gas-phase abstraction reaction of ZrCl4 with SiCl3 to give ZrCl3 and SiCl4 by transition-state theory with Eckart tunneling on ωB97M-V//ωB97X-D3(BJ) (remark: not checked against measurements) -> log10 of the reaction probability per collision (100 °C, high-pressure limit) -8.6, log10 of the reaction probability per collision (200 °C, high-pressure limit) -7.9, log10 of the reaction probability per collision (300 °C, high-pressure limit) -7.5, log10 of the reaction probability per collision (400 °C, high-pressure limit) -7.2
cyclo-CCCHCHCH_ads at the Mo(110) surface by rev-vdW-DF2 -> shortest bond from adsorbate C to surface Mo 2.21 Å, longest C-C bond length within the adsorbate 1.48 Å, C-H bond length within the adsorbate 1.09 Å
bare TiN(100) slab, reaction MoCl5 → MoCl4* + Cl* at a full inhibitor layer of ethanol (bound by EtOH → C2H5O* + ½ H2; 6.7 per nm²), lateral cell area 1.78 nm², under 10 Pa of gas by transition-state theory on optB88-vdW//r2SCAN+rVV10 (remark: not checked against measurements; a product has no bond to the surface, and might desorb; an unconfirmed saddle; each molecule is taken to wait as the bound ion; with estimated vibrations) -> log10 of the reverse rate constant in s⁻¹ (400 °C) 5.2
Mn on the Si site at the Σ11 (113)[1-10] symmetric tilt grain boundary of fluorite-structured CoSi2, number of solute atoms per unit GB area = 2.13 nm⁻² by r2SCAN + Landauer transport (remark: this method missed its lab check on pure metals' clean boundaries; what a magnetic solute adds depends strongly on the functional; may not be converged) -> specific resistance added to the clean boundary's -0.52 fΩ m², specific resistance 1.47 fΩ m², mean electron reflection probability 54.1 %, Landauer conductance per area 0.3686 ×10¹⁵ S/m²
Cu2O(100) with 5.6 bridging OH per nm² (a model of copper's native oxide), H2O adsorbed on a full inhibitor layer of butylphosphonic acid (bound by BuPO3H2 + OH* → PC4H10O3* + H2O; 5.6 per nm²), 1.43 nm² cell by r2SCAN+rVV10 -> change in the cell's dipole moment on adsorption (positive if its positive end points outward) -0.03 e Å, zero-point correction to the adsorption energy 0.04 eV, harmonic entropy of adsorption (250 °C, 1 bar) -95 J/(mol K)
the gas-phase dissociation InFBr → InF + Br by CCSD(T)//ωB97X-D3(BJ) (remark: not checked against measurements) -> bond dissociation energy at 0 K 1.16 eV
amorphous form of ZrF4, reaction Zr* + 4 F* + 2 Hhfac(g) → Zr vacancy + ZrF2(hfac)2(g) + 2 HF(g) at a top Zr atom (originally bonded to 6 F), 1.39 nm^2 surface supercell by RPBE//r2SCAN+rVV10 (remark: r2SCAN+rVV10 missed its lab check on which materials etch; one site of one small amorphous model) -> overall reaction energy per atom removed 1.76 eV
aqueous conversion of [CoF(OH)(H2O)4] (octahedral, quartet) to [CoF(OH)(H2O)3] (trigonal bipyramidal, quartet), balanced with H2O(l) by LC-ωPBE-D3(BJ)/SMD//B3LYP-D4 with no outer waters (remark: not checked against measurements) -> standard Gibbs energy change at 25 °C -9.0 kJ/mol
gaseous BBr3(py), name: tribromo(pyridine)boron by binary-encounter-Bethe (BEB) theory on Hartree-Fock orbitals with an ωB97M-V threshold (remark: not checked against measurements) -> total electron-impact ionization cross section at 70 eV 25.1 Å², total electron-impact ionization cross section at 100 eV 24.0 Å², total electron-impact ionization cross section at 200 eV 18.5 Å², total electron-impact ionization cross section at 500 eV 10.6 Å², total electron-impact ionization cross section at 1000 eV 6.39 Å²
Al(C2H5)(ads) → Al(ads) + C2H5(ads) on IrAl(110) with mixed Al/Ir termination by harmonic transition-state theory on optB88-vdW//rev-vdW-DF2 (remark: the same calculation in rev-vdW-DF2 missed its lab check on barriers; a much lower path may exist) -> log10 of the forward rate constant in s⁻¹ (200 °C) -3.9, log10 of the forward rate constant in s⁻¹ (300 °C) -1.1, log10 of the forward rate constant in s⁻¹ (400 °C) 0.9, log10 of the backward rate constant in s⁻¹ (300 °C, per site at unit coverages) 6.0
gaseous ethylene glycol, O atom (bonded to H and C; O-C 1.43 Å), free molecule by PBEsol ΔSCF on r2SCAN+rVV10 geometries -> core-level O 1s binding energy (from the vacuum level, calibrated to one measured line) 539.24 eV, core-level O 1s binding-energy shift (relative to O bonded to 2 H in gaseous H2O) -0.66 eV
electron attachment to an isolated ScCl2(SH) molecule with dissociation into neutral ScCl2 and the SH⁻ anion by PBE0-D3(BJ)//ωB97X-D3(BJ) (remark: not checked against measurements) -> thermochemical threshold energy at 0 K 1.81 eV